monoclinic Tl₂CeNp₂S₆ (C2/m, #12) was studied in r2SCAN+rVV10, where its energy of formation equals -1.63 eV/atom.
Within r2SCAN, Ti11Co4Pd9 (Cmmm) is found to have an energy of formation of -0.49 eV/atom.
tetragonal MnAuAl₂ (P4/mmm, #123) was studied in r2SCAN, where its energy of formation equals -0.35 eV/atom.
Within r2SCAN+rVV10, monoclinic KAcZnS₃ (P2₁/m, #11) is found to have an energy of formation of -1.70 eV/atom.
Within r2SCAN+U, orthorhombic MnSb₄O₆Cl₂ (P2₁2₁2₁, #19) is found to have an energy of formation of -1.55 eV/atom.
orthorhombic Ba₅P₂OSe (Cmc2₁, #36) was studied in r2SCAN+rVV10, where its energy of formation equals -1.83 eV/atom.
orthorhombic CsCdPdF₆ (Imma, #74) was studied in r2SCAN, where its energy of formation equals -2.20 eV/atom.
Within r2SCAN, LaPt2GaAl (P4/nmm) is found to have an energy of formation of -1.14 eV/atom.
Within r2SCAN, Pr2Sc3Si4 (Pnma) is found to have an energy of formation of -0.85 eV/atom.
orthorhombic NbPd₂Ge₃ (Pmc2₁, #26) was studied in r2SCAN, where its energy of formation equals -0.41 eV/atom.
monoclinic Y₃Cu₄Zn₂ (C2/m, #12) was studied in r2SCAN, where its energy of formation equals -0.29 eV/atom.
monoclinic Pd₅Ge (C2/m, #12) was studied in r2SCAN, where its energy of formation equals -0.31 eV/atom.
Within r2SCAN, monoclinic Sr₅Ca₃Si₄ (Pm, #6) is found to have an energy of formation of -0.52 eV/atom.
hexagonal CaNi₃AlB (P6/mmm, #191) was studied in r2SCAN, where its energy of formation equals -0.51 eV/atom.
Within r2SCAN+rVV10, Ag6AuTe4 (Cm) is found to have an energy of formation of -0.02 eV/atom.
IrSbS (Pbca) was studied in r2SCAN, where its energy of formation equals -0.58 eV/atom.
Within r2SCAN, monoclinic SrCuZn₁₁ (C2/m, #12) is found to have an energy of formation of -0.14 eV/atom.
Within r2SCAN, FeCo6 (R-3m) is found to have an energy of formation of -0.05 eV/atom.
Within r2SCAN+rVV10, orthorhombic Er₅Bi₃ (Pnma, #62) is found to have an energy of formation of -0.83 eV/atom.
Within r2SCAN, orthorhombic RbSeO₃F (Pnma, #62) is found to have an energy of formation of -1.43 eV/atom.
Within r2SCAN, orthorhombic ScNbIr₂Sb₂ (Pmn2₁, #31) is found to have an energy of formation of -0.92 eV/atom.
Na5Am3O8 (R-3m) was studied in r2SCAN, where its energy of formation equals -2.42 eV/atom.
Within r2SCAN+U, orthorhombic NiCO₃ (Pnma, #62) is found to have an energy of formation of -1.45 eV/atom. Measurements on NiCO3 (R-3c) find a formation enthalpy of -664 kJ/mol.
Hf2Pd9Bi (P4/mmm) was studied in r2SCAN, where its energy of formation equals -0.66 eV/atom.